DFT results

Q: What does r2SCAN give for Y2ZnS4 [No. 62]?
A: The density is 3.67 g/cm³, the energy above competing phases is 17 meV/atom and the cohesive energy is 5.05 eV/atom.

Q: What does r2SCAN give for the (210) HfAs2 surface [No. 62]?
A: The adsorption energy of whole N2 in r2SCAN is -0.62 eV.

Q: What does r2SCAN+rVV10 give for the (010) BaRhAs2 surface [No. 63]?
A: The work function is 4.34 eV.

Task: estimate the r2SCAN result for Nb48GaSi15 [No. 1].
Answer: shear modulus 77 GPa and Young's modulus 203 GPa

Q: What does r2SCAN+rVV10 give for a neutral Ge monovacancy (V_Ge) in GeSiTe3 [No. 162]?
A: The change of the net moment by a vacancy is 0.00 μB.

Task: estimate the r2SCAN+rVV10 result for the (101) surface of AgZn2InS4 [I-4].
Answer: surface energy 0.81 J/m²

Task: estimate the r2SCAN result for the (11-20) TbNi3Cu2 surface [No. 191] (non-spin-polarized).
Answer: work function 4.11 eV

Q: What does r2SCAN give for the (103) surface of LaPd5P2 [Immm]?
A: The work function is 4.34 eV.

Q: What does r2SCANh give for ordered Ba0.875Sr0.125Ta2O6 [No. 162]?
A: The volume is 15.4 Å³ per atom.

Task: estimate the HSE06 result for Ba17Cr12RhS36 [No. 1] (remark: the magnetic order is undecided).
Answer: magnetic moment 0.17 μB per atom

Task: estimate the PBEsol result for Zr2CuSb3 [No. 115].
Answer: density 7.90 g/cm³, energy above competing phases 69 meV/atom and states at Fermi level 0.60 per eV per atom

Task: estimate the r2SCAN result for the (001) surface of HfNb6Mo2 [C2/m].
Answer: surface energy 2.44 J/m²

Q: What does r2SCAN give for ordered BeSiAs0.5P1.5 [No. 5]?
A: The electronic permittivity by r2SCAN is 8.95.

Q: What does r2SCAN+rVV10 give for the (10-12) YRh3 surface [No. 194]?
A: The surface energy is 2.34 J/m².

Q: What does HSE06 give for BiIn2Se4I [Pnma]?
A: The calculated least direct gap is 2.19 eV and the calculated band gap with spin-orbit coupling is 1.75 eV.

Q: What does r2SCAN give for the (1-21) surface of FeCo4Ni7 [P-1]?
A: The surface energy is 2.24 J/m².

Task: estimate the r2SCAN+rVV10 result for the (001) Ga8AsP7Se32 surface [No. 23].
Answer: surface energy 0.18 J/m²

Q: What does G₀W₀@r2SCAN, with the vacuum from r2SCAN give for the (001) CaSc2O4 surface [No. 62]?
A: The electron affinity by G0W0 at the most stable face is 1.21 eV and the ionisation energy by G0W0 at the most stable face is 7.29 eV.

Q: What does r2SCAN give for Zr4PtSi [P4/mcc]?
A: The volume is 19.9 Å³ per atom.

Q: What does r2SCAN+rVV10 give for Sc2Mg3Ru [P4/mmm]?
A: The elongation of the equilibrium shape is 1, the flatness of the equilibrium shape is 1.442, the share of the equilibrium shape on its main form of face is 30 %, the mean surface energy of the equilibrium shape is 1.24 J/m², the formation energy of a 5 nm particle is -0.072 eV per atom and the sphericity of the equilibrium shape is 0.93.

Task: estimate the PBEsol result for D022-TiGa3 [No. 139].
Answer: mean surface energy of the equilibrium shape 1.52 J/m², share of the equilibrium shape on its main form of face 42 %, flatness of the equilibrium shape 1, elongation of the equilibrium shape 1.08, sphericity of the equilibrium shape 0.96 and formation energy of a 5 nm particle -0.251 eV per atom

Q: What does r2SCAN+rVV10 give for SrCaCuGe3 [No. 69] (remark: 64% if the elements aren't told apart)?
A: The share of the equilibrium shape on its main form of face is 41 %.

Q: What does r2SCAN give for CrPt2 [No. 123]?
A: The formation energy is -0.40 eV per atom.

Task: estimate the r2SCAN result for MgSc6S8 [No. 225].
Answer: density 3.26 g/cm³, energy above competing phases 15 meV/atom, cohesive energy 5.40 eV/atom and states at Fermi level 0.30 per eV per atom